Computed values

At the DFT-PBE level, the AuBe2 (110) surface (space group Fd-3m, cubic) shows a workfunction of 4.9 eV. At the DFT-PBE level, the CsCl-type PtSc (111) surface shows a workfunction of 3.6 eV. According to DFT-r2SCAN, the (112) surface of Ru2ZrSb (space group I4/mmm) has a workfunction of 3.9 eV. At the DFT-PBE level, the CeRh (010) surface (space group Cmcm, orthorhombic) shows a workfunction of 2.8 eV. At the DFT-PBE level, the CaLaN4Ta2 (001) surface (space group P2/m, monoclinic) shows a workfunction of 3.1 eV. According to DFT-PBE, the C15 W2Zr (111) surface has a workfunction of 3.1 eV. At the r²SCAN+rVV10 level, the (110) surface of RaAuBi (space group I41md) shows a workfunction of 3.5 eV. According to DFT-r2SCAN, the Nb3S6Sn2 (0001) surface (space group P-62m, hexagonal) has a workfunction of 4.4 eV. According to DFT-r2SCAN, the copper disulfide (010) surface (space group Pnnm, orthorhombic) has a workfunction of 5.3 eV. According to DFT-r2SCAN, the B2Ru2Th (111) surface (space group Fddd, orthorhombic) has a workfunction of 3.1 eV. According to r²SCAN+rVV10, the CoSiTh (001) surface (space group P4/nmm, tetragonal) has a workfunction of 2.6 eV. According to r²SCAN+rVV10, the RbSb4SnTa3 (0001) surface (space group P6/mmm, hexagonal) has a workfunction of 2.8 eV.